Calculated properties

Compound, Case, Method, Remark, Segregation energy from a substitutional site in bulk Ru (negative if bound) [eV]
Ta at the (11-24)[1-100] symmetric tilt grain boundary in hcp Ru, "substituting on the most compressed Ru site, one solute atom per 0.65 nm²", r²SCAN, this method missed its lab check, -0.04